Relaxed structures from a DFT study of As on Al's site at the As core of the perfect 60° dislocation in AlAs (F-43m)

They can include metastable forms and reference structures, such as a clean host or a free molecule. Learned potentials proposed many of the starting structures, and made any amorphous part.

Carriers that the clean core traps (288 Al and 288 As atoms, charge -2), relaxed in r2SCAN:
576
Lattice="18.933 -19.7561 -0.9002 22.6942 19.7561 0.4501 0 0 16.0645" pbc="T T T"
As 24.803 -0.43 -0.266
As 23.025 -3.706 -0.019
Al 18.334 -2.873 -0.028
Al 25.337 -2.855 -0.016
As 20.882 -6.992 0.146
Al 23.192 -6.167 0.117
As 16.093 -3.747 0.069
As 30.374 -3.411 0.13
As 20.66 -16.87 0.206
Al 23.034 -16.035 0.204
As 23.202 -13.565 0.228
Al 25.563 -12.768 0.238
As 25.621 -10.276 0.211
Al 20.936 -9.455 0.211
Al 27.966 -9.43 0.243
As 27.978 -6.913 0.173
Al 16.266 -6.192 0.219
Al 30.318 -5.969 0.226
Al 16.123 -16.06 0.266
As 16.283 -13.602 0.329
Al 18.584 -12.751 0.263
As 18.63 -10.292 0.264
Al 14.064 -9.493 0.391
As 14.009 -7.064 0.398
Al 11.625 -3.012 0.427
Al 32.941 -2.76 0.405
As 11.121 -0.631 0.354
As 11.779 -10.306 0.521
Al 9.459 -6.38 0.629
As 33.719 -0.407 0.605
As 40.481 -0.434 0.589
Al 36.045 0.407 0.596
As 7.139 -7.063 0.741
As 9.451 -3.994 0.755
As 36.522 2.843 0.785
Al 5.166 -2.838 0.889
Al 34.477 7.034 0.909
Al 1.219 0.449 1.044
Al 32.148 3.95 0.987
As 32.162 6.356 1.023
As 5.752 -0.424 1.08
Al 8.19 0.34 1.079
As 8.856 2.76 1.131
Al 29.841 10.277 1.126
Al 30.326 0.865 1.246
As 29.864 3.248 1.225
Al 11.361 3.466 1.247
As 11.332 6.014 1.228
Al 27.58 7.086 1.25
As 13.674 9.458 1.235
As 27.535 9.514 1.241
As 25.328 6.18 1.328
Al 13.665 6.938 1.296
As 20.682 9.446 1.334
Al 16.023 10.279 1.302
Al 22.99 10.289 1.313
As 16.09 12.763 1.293
As 23.047 12.75 1.333
Al 18.449 13.571 1.341
Al 25.349 13.621 1.297
As 16.252 2.843 1.429
Al 25.488 3.726 1.392
As 18.413 6.15 1.372
Al 20.725 6.981 1.371
As 18.657 16.036 1.391
As 25.536 16.074 1.371
Al 21.031 16.887 1.406
As 14.417 -0.527 1.527
As 23.231 2.859 1.485
Al 18.566 3.683 1.463
Al 16.662 0.39 1.629
As 21.364 -0.437 1.722
As 28.274 -0.343 1.724
Al 23.637 0.418 1.717
As 19.521 -3.713 2.002
As 26.627 -3.647 2.031
Al 21.804 -2.876 1.961
As 24.404 -6.974 2.139
Al 19.704 -6.169 2.147
Al 14.917 -2.916 2.057
Al 28.967 -2.715 2.059
Al 19.543 -16.035 2.224
Al 22.049 -12.74 2.237
As 22.106 -10.272 2.221
Al 24.437 -9.45 2.21
As 17.422 -7.016 2.227
Al 26.733 -6.121 2.159
As 17.216 -16.903 2.262
As 19.721 -13.574 2.264
As 29.124 -10.321 2.268
Al 17.484 -9.467 2.278
As 31.483 -6.887 2.262
Al 15.173 -12.756 2.351
As 15.199 -10.313 2.384
Al 12.86 -6.27 2.423
Al 33.867 -6.137 2.397
As 12.739 -3.85 2.416
As 34.04 -3.665 2.437
Al 36.471 -2.867 2.504
Al 32.547 0.664 2.519
Al 10.624 -9.544 2.552
As 10.601 -7.137 2.612
As 37.062 -0.45 2.62
Al 39.418 0.417 2.618
Al 6.051 -6.213 2.77
Al 8.447 -3.103 2.8
Al 35.471 3.755 2.808
As 6.134 -3.777 2.874
As 33.189 3.018 2.942
As 35.577 6.191 2.894
As 2.305 -0.404 3.045
As 9.018 -0.73 3.104
Al 4.681 0.445 3.083
As 5.242 2.877 3.109
Al 7.676 3.632 3.135
Al 31.016 7.091 3.065
As 30.992 9.507 3.114
As 7.787 6.124 3.152
Al 10.161 6.909 3.217
Al 12.51 10.342 3.224
As 12.666 2.732 3.287
Al 28.794 3.885 3.3
As 14.885 6.131 3.325
As 28.724 6.312 3.25
Al 24.179 7.002 3.338
As 17.195 9.444 3.319
As 24.125 9.459 3.315
Al 19.526 10.27 3.341
Al 26.404 10.335 3.251
As 19.594 12.737 3.347
As 26.436 12.772 3.291
Al 21.923 13.581 3.348
Al 13.136 0.267 3.437
As 26.608 2.906 3.424
Al 14.994 3.644 3.399
As 21.89 6.159 3.385
Al 17.219 6.967 3.367
As 22.134 16.041 3.405
Al 24.47 16.922 3.392
As 19.774 2.859 3.494
Al 22.061 3.7 3.476
As 17.883 -0.441 3.682
Al 20.156 0.41 3.688
Al 27.111 0.498 3.698
As 24.857 -0.418 3.758
As 23.031 -3.7 3.998
Al 18.332 -2.875 3.988
Al 25.345 -2.852 4.001
Al 23.195 -6.163 4.133
As 16.091 -3.75 4.085
As 30.356 -3.423 4.138
As 20.666 -16.869 4.223
Al 23.037 -16.035 4.22
As 23.203 -13.565 4.244
As 25.621 -10.277 4.227
Al 20.937 -9.454 4.227
As 20.884 -6.99 4.162
As 27.974 -6.916 4.188
Al 16.263 -6.195 4.235
Al 30.311 -5.974 4.239
Al 16.11 -16.064 4.279
As 16.279 -13.604 4.344
Al 18.582 -12.753 4.279
Al 25.563 -12.769 4.254
As 18.631 -10.292 4.28
Al 27.964 -9.432 4.259
Al 14.059 -9.5 4.407
As 14.006 -7.069 4.414
Al 11.626 -3.01 4.443
Al 32.894 -2.745 4.423
As 11.122 -0.63 4.371
As 11.774 -10.32 4.537
Al 9.46 -6.377 4.645
As 40.511 -0.442 4.607
As 33.512 -0.338 4.563
Al 35.925 0.421 4.601
As 7.139 -7.056 4.756
As 9.452 -3.991 4.771
As 36.498 2.844 4.795
Al 5.165 -2.839 4.906
Al 34.468 7.017 4.925
Al 32.154 3.892 4.998
As 32.157 6.31 5.043
As 5.747 -0.424 5.096
Al 8.186 0.34 5.096
Al 1.236 0.449 5.061
As 8.854 2.759 5.147
Al 29.84 10.285 5.14
As 11.331 6.013 5.244
Al 27.565 7.117 5.241
As 27.528 9.537 5.246
As 29.916 3.07 5.281
Al 11.36 3.465 5.264
As 25.324 6.183 5.345
Al 13.664 6.938 5.312
As 13.673 9.457 5.252
Al 16.023 10.274 5.319
Al 22.992 10.289 5.329
As 16.094 12.756 5.31
As 23.046 12.751 5.349
Al 25.35 13.617 5.316
As 16.254 2.844 5.445
Al 25.476 3.727 5.431
As 18.414 6.152 5.389
Al 20.727 6.982 5.389
As 20.683 9.447 5.351
Al 18.452 13.567 5.357
As 18.664 16.028 5.406
As 25.535 16.072 5.389
Al 21.036 16.883 5.422
As 14.418 -0.526 5.544
As 23.221 2.86 5.5
Al 18.568 3.684 5.479
Al 16.663 0.391 5.647
As 21.36 -0.438 5.729
As 28.283 -0.378 5.748
Al 23.631 0.418 5.717
As 19.521 -3.714 6.018
Al 21.804 -2.876 5.977
As 26.625 -3.655 6.051
Al 14.918 -2.915 6.074
Al 28.973 -2.746 6.086
Al 19.541 -16.036 6.237
As 22.105 -10.273 6.237
Al 24.435 -9.452 6.226
As 17.422 -7.015 6.242
As 24.402 -6.977 6.155
Al 19.704 -6.169 6.162
Al 26.73 -6.127 6.175
As 17.212 -16.903 6.272
As 19.72 -13.575 6.279
Al 22.048 -12.741 6.253
As 29.125 -10.319 6.284
Al 17.484 -9.466 6.293
As 31.483 -6.882 6.276
Al 15.176 -12.754 6.368
As 15.199 -10.311 6.4
Al 12.862 -6.269 6.438
Al 33.868 -6.133 6.405
As 12.74 -3.849 6.432
As 34.045 -3.659 6.429
Al 30.187 0.918 6.444
Al 36.475 -2.864 6.513
Al 10.627 -9.54 6.565
As 10.603 -7.134 6.627
As 37.053 -0.444 6.582
Al 39.413 0.418 6.606
Al 32.701 0.64 6.701
Al 6.051 -6.215 6.788
Al 8.447 -3.105 6.817
Al 35.49 3.759 6.835
As 6.134 -3.779 6.891
As 35.58 6.194 6.914
As 33.205 3.034 6.985
As 9.017 -0.731 7.119
As 2.306 -0.403 7.068
Al 4.682 0.446 7.102
As 5.243 2.877 7.127
Al 31.016 7.101 7.068
As 30.994 9.516 7.124
Al 7.676 3.632 7.152
Al 28.783 3.972 7.241
As 7.787 6.125 7.169
As 28.707 6.378 7.236
Al 10.162 6.91 7.233
Al 12.51 10.345 7.241
As 12.665 2.732 7.303
As 14.885 6.13 7.341
As 17.195 9.443 7.337
As 24.125 9.461 7.332
Al 26.409 10.323 7.276
As 26.438 12.764 7.311
As 26.631 2.887 7.428
Al 14.994 3.643 7.414
As 21.893 6.158 7.402
Al 17.219 6.966 7.383
Al 24.181 7.005 7.355
Al 19.526 10.27 7.358
As 19.594 12.736 7.366
Al 21.923 13.581 7.366
As 22.133 16.041 7.424
Al 24.468 16.924 7.409
Al 13.135 0.266 7.453
As 19.773 2.859 7.512
Al 22.06 3.698 7.496
As 17.89 -0.44 7.699
Al 20.165 0.411 7.705
Al 27.058 0.442 7.711
As 24.803 -0.43 7.766
As 23.025 -3.706 8.014
Al 18.334 -2.873 8.004
Al 25.337 -2.855 8.016
Al 23.192 -6.167 8.149
As 16.093 -3.747 8.101
As 20.66 -16.87 8.239
Al 23.034 -16.035 8.236
As 25.621 -10.276 8.243
Al 20.936 -9.455 8.244
As 20.882 -6.992 8.178
As 27.978 -6.912 8.205
As 30.374 -3.411 8.162
Al 16.123 -16.06 8.298
As 23.202 -13.565 8.26
Al 18.584 -12.751 8.295
Al 25.563 -12.768 8.271
As 18.63 -10.292 8.296
Al 27.966 -9.43 8.276
Al 16.266 -6.192 8.251
Al 30.318 -5.969 8.259
As 16.283 -13.602 8.361
Al 14.064 -9.493 8.424
As 14.009 -7.064 8.43
Al 32.941 -2.76 8.438
As 11.121 -0.631 8.386
Al 11.625 -3.012 8.459
As 11.779 -10.306 8.553
As 33.719 -0.407 8.637
As 40.481 -0.434 8.621
Al 36.045 0.407 8.628
Al 9.459 -6.38 8.661
As 7.139 -7.063 8.773
As 9.451 -3.994 8.787
As 36.522 2.844 8.817
Al 5.166 -2.838 8.921
Al 34.477 7.034 8.941
Al 32.148 3.95 9.02
As 5.751 -0.424 9.113
Al 8.189 0.34 9.112
Al 1.219 0.449 9.076
As 32.161 6.356 9.056
As 8.856 2.76 9.163
Al 29.841 10.277 9.158
Al 30.326 0.865 9.281
As 29.864 3.248 9.257
Al 11.361 3.466 9.28
As 11.332 6.014 9.26
Al 13.665 6.938 9.328
Al 27.58 7.086 9.282
As 13.674 9.458 9.267
As 27.535 9.514 9.274
Al 16.023 10.279 9.334
Al 22.99 10.289 9.346
As 16.09 12.763 9.325
Al 25.349 13.621 9.329
Al 25.488 3.726 9.425
As 18.413 6.15 9.404
As 25.328 6.18 9.36
Al 20.725 6.981 9.403
As 20.682 9.446 9.367
As 23.047 12.75 9.365
Al 18.448 13.571 9.373
As 18.657 16.036 9.423
As 25.536 16.074 9.403
Al 21.031 16.887 9.439
As 16.252 2.843 9.461
As 23.23 2.859 9.517
Al 18.566 3.683 9.496
As 14.417 -0.527 9.559
Al 16.662 0.39 9.661
Al 23.636 0.418 9.749
As 21.364 -0.437 9.754
As 28.273 -0.343 9.756
As 19.521 -3.713 10.035
Al 21.804 -2.876 9.994
As 26.627 -3.647 10.064
Al 14.917 -2.916 10.09
Al 28.967 -2.716 10.091
Al 24.436 -9.45 10.242
As 24.404 -6.974 10.171
Al 19.704 -6.169 10.179
Al 26.733 -6.121 10.191
As 17.216 -16.903 10.294
Al 19.543 -16.035 10.257
As 19.721 -13.574 10.296
Al 22.049 -12.74 10.27
As 22.106 -10.272 10.253
As 29.124 -10.321 10.3
Al 17.484 -9.467 10.31
As 17.422 -7.016 10.259
As 31.483 -6.887 10.294
Al 15.173 -12.756 10.383
As 15.199 -10.313 10.417
Al 33.867 -6.137 10.43
As 12.739 -3.85 10.448
Al 12.86 -6.27 10.455
As 34.04 -3.665 10.469
Al 36.471 -2.867 10.536
Al 10.624 -9.544 10.584
As 10.602 -7.137 10.645
Al 39.418 0.417 10.65
Al 32.547 0.664 10.552
As 37.062 -0.45 10.652
Al 6.051 -6.213 10.802
Al 8.447 -3.103 10.832
Al 35.471 3.755 10.84
As 6.134 -3.777 10.906
As 35.577 6.191 10.926
As 33.189 3.018 10.974
As 9.018 -0.73 11.136
As 2.305 -0.404 11.078
Al 4.681 0.445 11.115
As 5.242 2.877 11.142
Al 31.016 7.091 11.097
As 30.992 9.507 11.146
Al 7.676 3.632 11.167
As 7.787 6.124 11.185
Al 10.161 6.909 11.249
As 12.666 2.732 11.32
Al 28.793 3.885 11.332
As 28.724 6.312 11.282
As 24.125 9.459 11.347
Al 12.51 10.342 11.256
Al 26.404 10.335 11.283
As 26.436 12.772 11.323
Al 14.994 3.644 11.431
As 14.885 6.131 11.358
As 21.89 6.159 11.417
Al 17.219 6.967 11.399
Al 24.179 7.002 11.37
As 17.195 9.444 11.351
Al 19.526 10.27 11.373
As 19.594 12.737 11.379
Al 21.923 13.581 11.38
As 22.134 16.041 11.437
Al 24.47 16.922 11.425
Al 13.136 0.267 11.469
As 19.774 2.859 11.526
As 26.607 2.906 11.456
Al 22.061 3.7 11.508
As 17.883 -0.442 11.714
Al 20.156 0.41 11.72
Al 27.111 0.497 11.731
As 24.857 -0.418 11.79
As 23.031 -3.7 12.03
Al 18.332 -2.875 12.02
Al 25.345 -2.852 12.033
As 16.091 -3.75 12.117
As 20.884 -6.991 12.194
As 27.974 -6.916 12.22
Al 23.195 -6.163 12.165
As 30.356 -3.423 12.171
As 20.666 -16.869 12.255
Al 16.11 -16.064 12.312
Al 23.037 -16.035 12.252
As 23.203 -13.565 12.277
Al 18.582 -12.753 12.311
Al 25.563 -12.769 12.287
As 18.631 -10.292 12.312
As 25.621 -10.277 12.259
Al 20.937 -9.454 12.26
Al 27.964 -9.432 12.291
Al 16.263 -6.195 12.267
Al 30.311 -5.974 12.272
As 16.279 -13.605 12.377
Al 14.059 -9.5 12.439
As 14.006 -7.069 12.446
As 11.122 -0.629 12.403
Al 11.626 -3.01 12.475
Al 32.894 -2.746 12.455
As 11.774 -10.32 12.569
As 40.51 -0.442 12.64
As 33.512 -0.338 12.596
Al 35.925 0.421 12.633
Al 9.46 -6.377 12.677
As 7.139 -7.056 12.788
As 9.452 -3.991 12.803
As 36.498 2.844 12.828
Al 5.165 -2.839 12.938
Al 32.155 3.893 13.031
Al 34.468 7.017 12.957
As 5.747 -0.424 13.129
Al 8.186 0.34 13.128
Al 1.236 0.449 13.093
As 32.157 6.31 13.075
As 8.854 2.759 13.179
Al 29.84 10.285 13.172
As 29.916 3.071 13.313
Al 11.36 3.465 13.296
As 11.331 6.013 13.276
Al 13.664 6.938 13.344
Al 27.565 7.117 13.274
As 13.673 9.457 13.284
As 27.528 9.537 13.278
As 16.094 12.756 13.342
Al 25.35 13.617 13.348
As 18.414 6.152 13.421
As 25.324 6.183 13.377
Al 20.727 6.982 13.421
As 20.683 9.447 13.383
Al 16.023 10.274 13.351
Al 22.992 10.289 13.361
As 23.046 12.751 13.382
Al 18.452 13.567 13.39
As 18.664 16.028 13.439
As 25.535 16.072 13.421
As 16.254 2.844 13.477
As 23.221 2.86 13.533
Al 18.568 3.684 13.511
Al 25.476 3.727 13.464
Al 21.036 16.883 13.454
As 14.418 -0.526 13.576
Al 16.663 0.391 13.679
Al 23.631 0.418 13.75
As 21.36 -0.438 13.761
As 28.282 -0.378 13.78
As 19.521 -3.714 14.05
Al 21.804 -2.876 14.009
As 26.624 -3.655 14.084
Al 14.918 -2.915 14.106
Al 28.973 -2.746 14.118
As 24.402 -6.977 14.188
Al 19.704 -6.169 14.195
Al 26.73 -6.127 14.208
As 17.212 -16.903 14.304
Al 19.541 -16.036 14.269
As 19.72 -13.575 14.311
Al 22.048 -12.741 14.285
As 22.105 -10.273 14.27
As 29.125 -10.319 14.317
Al 17.484 -9.466 14.325
Al 24.435 -9.452 14.258
As 17.422 -7.015 14.275
As 31.483 -6.882 14.309
Al 15.176 -12.754 14.4
As 15.199 -10.311 14.433
Al 33.868 -6.133 14.438
Al 12.862 -6.269 14.471
As 12.74 -3.849 14.464
As 34.046 -3.659 14.461
Al 36.475 -2.864 14.545
Al 30.186 0.918 14.474
Al 10.627 -9.54 14.598
As 37.053 -0.444 14.615
Al 39.413 0.418 14.639
As 10.603 -7.134 14.66
Al 32.7 0.64 14.733
Al 6.051 -6.215 14.82
Al 8.447 -3.105 14.849
As 6.134 -3.779 14.923
Al 35.49 3.759 14.867
As 35.58 6.194 14.946
As 33.205 3.033 15.017
As 2.306 -0.403 15.1
Al 4.682 0.446 15.135
Al 31.016 7.101 15.1
As 9.017 -0.731 15.151
As 5.243 2.877 15.159
Al 7.676 3.632 15.184
As 7.787 6.125 15.201
As 30.994 9.516 15.156
As 12.665 2.732 15.336
Al 28.783 3.973 15.273
As 28.707 6.378 15.268
Al 10.162 6.91 15.266
Al 12.51 10.345 15.273
Al 26.409 10.323 15.308
As 26.438 12.764 15.343
Al 14.994 3.643 15.447
As 14.885 6.13 15.374
As 21.893 6.158 15.435
Al 17.219 6.966 15.416
Al 24.181 7.005 15.387
As 17.195 9.443 15.369
As 24.125 9.461 15.365
Al 19.526 10.27 15.39
As 19.594 12.736 15.398
Al 21.923 13.581 15.398
Al 24.468 16.924 15.441
Al 13.135 0.266 15.485
As 19.773 2.859 15.544
As 26.631 2.887 15.46
Al 22.06 3.698 15.528
As 22.133 16.041 15.457
As 17.89 -0.44 15.731
Al 20.165 0.411 15.737
Al 27.058 0.442 15.743
